First-principles data

[DFT-PBEsol] Bi4Ba8OH2 in I4/mmm: ΔH_f = -1.16 eV/atom
[DFT-PBE] alpha-PbO2-type titania: computed direct band gap = 2.606 eV; vs experimental value: TiO2 (anatase, I41/amd): smallest direct gap = 3.5 eV
[DFT-PBE] CsCl-type ruthenium monosilicide in Pm-3m, (001)-plane biaxial strain: +2%: atomic volume = 13.0 Å³ per atom
[MS2] delta2-molybdenum mononitride, (11-20)-plane biaxial strain: +1.6%: DOS near E_F (about ±0.2 eV) = 0.476 states/eV per atom, ⟨v_F⟩ = 6.899 10⁵ m/s
[DFT (LDA)] half-Heusler CoTiAs, at 2.5 GPa: computed E_gap = 1.37 eV
[DFT-r2SCAN] Ba2OCl2 in Cmmm: a-axis lattice constant = 5.246 angstrom, cell parameter along the b axis = 14.60 angstrom, c-axis lattice parameter = 3.654 angstrom, theoretical density = 4.290 g/cc, mean nearest-neighbour distance = 2.845 angstrom
[RPBE] CuIrGe2 in Pnnm: DOS near E_F (about ±0.2 eV) = 0.394 states/eV per atom
[rVV10] SnGeSe2 in R-3m, shear strain of +5.4% between the [11-20] and [1-100] directions: strain energy E_s = 8.262 meV atom⁻¹, shearing stress (τ) = 1.866 GPa